Task: estimate the PBEsol+D3(BJ)+U result for ZnCdTe2 (P-4m2).
Answer: calculated smallest valence-to-conduction band gap at the same k-point 1.087 eV